compound  symmetry  system  theory  remark  result
Ru at the Ir(111)/α-quartz SiO2(0001) coincidence interface with O-terminated SiO2  -  solute on the most open Ir site, one per 0.83 nm², 13:4 cell match, 13.9° rotation, SiO2 strain -0.4% and -0.4%  r2SCAN  not checked against measurements; an idealized interface, with no sites tried inside the SiO2; the partner has distorted  energy of the segregated solute minus that of the solute on a substitutional site in bulk Ir 0.06 eV
amorphous-phase InGaZnO4  -  Ga atom (bonded to 4 O; 3.15 Å from the defect) at interstitial H (charge -1; as H on metal; nearest metals Zn at 1.8 Å, In at 2.0 Å, Ga at 2.8 Å, Ga at 3.1 Å and In at 3.2 Å)  HSE06 on r2SCAN geometries  such values missed their lab check; a learned potential made the glass; usually not the lowest form at this charge  C_Q(⁷¹Ga) 8.4 MHz
the reaction CHCHCHCCH* → CHCHCCH* + CH* on Al-terminated θ-CuAl2(001)  -  -  optB88-vdW//rev-vdW-DF2  the same calculation in rev-vdW-DF2 missed its lab check  Ea from the adsorbed reactant 1.23 eV
RuAl(110) slab, initially bare, with F surface coverage of 1.0 atoms per square nanometre  -  reaction F(g) → F(surface), 1.00 nm² surface cell  RPBE//r2SCAN+rVV10  r2SCAN+rVV10 missed its lab check; r2SCAN+rVV10's magnetism here may be an artefact  mean ΔE_rxn from zero up to this coverage -4.09 eV
transition state of the gas-phase oxygen transfer MoO2Br2 + CO → MoOBr2 + CO2  -  reaction path with 2S+1 = 1  ωB97X-D3(BJ)  -  interatomic distance R(Mo-O) of the cleaving bond 1.80 Å; MBO(Mo–O) for the breaking bond 1.29; C-O distance (forming bond) 1.67 Å; Mayer's bond order for the nascent carbon-oxygen bond 0.44
reaction NiCp(NO)* → Ni(NO)* + (Cp)* on Si-terminated NiSi2(111)  -  -  RPBE//rev-vdW-DF2  this method puts whole depositions too far uphill  ΔrE for separately adsorbed species -0.30 eV
4H-SiC  P6_3mc  native C interstitial neighboring N in an interstitial position, 4H polytype, charge 0, spin 1/2, about C1 symmetry, nucleus: C with 2 C at 1.43 to 1.50 Å and 1 Si at 1.72 Å, part of the defect and with the most spin  r2SCAN on HSE06 geometries  this charge is never the stable one  site spin magnetisation (Voronoi-cell integration) 0.508 electrons
amorphous In-Ga-Zn oxide (In:Ga:Zn = 3:1:2)  -  O atom (bonded to 2 In and 2 Zn; 2.98 Å from the defect) at interstitial H (charge -1; as H on metal; nearest metals Zn at 1.6 Å, In at 2.1 Å, Zn at 2.6 Å, Zn at 2.7 Å and Zn at 3.1 Å)  LAK on r2SCAN geometries  such values missed their lab check; a learned potential made the glass; usually not the lowest form at this charge  ¹⁷O quadrupole coupling C_Q (eQV_zz/h) 2.78 MHz